tetragonal perovskite PbTiO3, N_O, substitutional on Wyckoff letter c (multiplicity 2), titanium coordination number 2, mean neighbour distance 1.97 Å by r2SCAN => d_min(N–O), q = +5 1.27 Å, N off-site displacement, q = +5 1.99 Å